First-principles data

Ti3Se5 (P-1, no. 2) | hybrid DFT (HSE06) | magnitude of the largest Ti magnetic moment within atomic spheres 0.97 μB